According to PBEsol+D3, CdZnSe2 (P3m1) (-3.6% biaxial strain in the (0001) plane) has an E_strain of 19.93 meV per atom and an average in-plane stress (σ_xx + σ_yy)/2 (tensile > 0) of -3.666 GPa. At the r2SCAN level, InBPSb (P3m1) (-3.6% uniaxial strain along [1-100], other dimensions held) shows an E_strain of 14.10 meV per atom and a σ_uniaxial (tensile > 0) of -5.791 GPa. At the HSEsol level, ScRh4In3 (R-3m) (+4.5% shear strain between [1-100] and [0001]) shows an E_strain of 7.775 meV per atom and a shear stress of 3.519 GPa. At the PBEsol level, In5AlGa2PAs7 (Pm) (-4.5% biaxial strain in the (100) plane) shows an E_strain of 40.03 meV per atom and an average in-plane stress (σ_xx + σ_yy)/2 (tensile > 0) of -5.543 GPa.